Ti4MoWC4 (Pm) | DFT-r2SCAN | mean distance from W to its 3 nearest neighbours: 2.102 Å | mean distance from Mo to its 3 nearest neighbours: 2.111 Å
tetragonal cadmium hafnium antimonide CdHfSb (P4/nmm, no. 129), on the lattice of ZnHfSb | DFT-PBEsol (remark: without LO-TO splitting) | highest zone-center phonon frequency: 209 cm⁻¹
trigonal ordered PtS0.5Se1.5 (P-3m1, no. 164) | rVV10 | formation energy: -0.4 eV per atom
orthorhombic intermetallic Hf3Ag2AuZn6 (Immm, no. 71) | WC (remark: doubtful: it includes the strain energy of another functional's geometry) | formation energy: -0.1 eV per atom
Zn2Hf2S5O (P1) | DFT-r2SCAN | formation energy: -1.6 eV per atom
tetragonal intermetallic Ni2PtMn (P4/mmm, no. 123) | MACE-MPA-0 (machine-learned potential) | lowest optical phonon at the zone centre (negative if imaginary): 156.2 cm⁻¹
TiAuGa (F-43m), -1.2% biaxial strain in the (001) plane | DFT-r2SCAN | density: 9.511 g/cm³ | mean distance to the nearest neighbour: 2.613 Å | shortest distance from Ga to its first shell of neighbours: 2.613 Å | longest distance from Ga to its first shell of neighbours: 2.613 Å | strain normal to the (001) plane: 1.600 %
hexagonal intermetallic InCu (P63/mmc, no. 194), at 10 GPa | DFT-HSE06 | density of states within about 0.2 eV of the Fermi level: 0.356 states/eV per atom | mean Fermi velocity: 12.56 10⁵ m/s
LaCrO4 (I41/a) | PBEsol+DMFT | largest lasting moment of a d shell in the paramagnet: 0.917 μB | largest instantaneous moment of a d shell: 1.784 μB | mass enhancement of the quasiparticles: 2.147
tetragonal intermetallic TaMoRu4Rh2 (P4/mmm, no. 123) | BEEF-vdW | formation energy: -0.2 eV per atom
tetragonal Ba2Pb2As2O (I4/mmm, no. 139), on the lattice of Ba2Ca2As2O | SOGGA | density of states within about 0.2 eV of the Fermi level: 0.144 states/eV per atom
rhombohedral francium osmium fluoride FrOsF6 (R-3m, no. 166), +2% biaxial strain in the (10-10) plane | DFT-HSE06 | lattice constant c: 8.602 Å | density: 5.115 g/cm³ | mean distance to the nearest neighbour: 2.047 Å | shortest distance from F to its first shell of neighbours: 1.880 Å | longest distance from F to its first shell of neighbours: 1.881 Å | strain normal to the (10-10) plane: -1.201 %
zinc-blende BP, +2% uniaxial strain along [110], other dimensions held | DFT (LDA) | energy relative to the unstrained cell: 5.553 meV/atom | uniaxial stress, positive in tension: 7.572 GPa
orthorhombic scandium gallium oxide Sc3GaO (Pmmm, no. 47) | MACE-MPA-0 (machine-learned potential) | formation energy: -1.5 eV per atom
trigonal intermetallic WTaAl10 (P312, no. 149) | SG4 | volume: 16 Å³ per atom
HHgCl3 (P-1), at 3 GPa | HSE06+D3 | computed smallest direct gap: 4.202 eV
orthorhombic tin carbide Sn7C (Pmm2, no. 25), +1.5% uniaxial strain along [001], other dimensions held | MVS | density of states within about 0.2 eV of the Fermi level: 0.086 states/eV per atom
Ga2Si2O7 (C2/m) | DFT-PBEsol | volume: 10 Å³ per atom
rhombohedral cadmium zinc selenide Cd3Zn4Se7 (R3m, no. 160) | DFT-HSE06 | formation energy: -0.8 eV per atom
orthorhombic La2PdPtIn2Ga4 (C222, no. 21) | DFT-HSE06 | longitudinal speed of sound in a polycrystal: 4.151 km/s | transverse speed of sound in a polycrystal: 2.248 km/s | elastic Debye temperature: 270.6 K
3R-NbSe2 | PBEsol+DMFT | largest lasting moment of a d shell in the paramagnet: 0.284 μB | largest instantaneous moment of a d shell: 1.712 μB | mass enhancement of the quasiparticles: 1.194
tetragonal ordered LaIn0.5Ga0.5 (P4/mmm, no. 123) | DFT-PBEsol | formation energy: -0.5 eV per atom
Rh2FeSb (I4/mmm) | DFT-HSE06 | formation energy: -0.6 eV per atom
hexagonal Mn3Ge, +0.8% biaxial strain in the (0001) plane | DFT-PBEsol | net magnetic moment: 1.1 μB per atom [measured: unstrained Mn3Ge (D0_22, I4/mmm): saturation moment per atom = 0.23 μB (298 K, composition Mn3.4Ge)]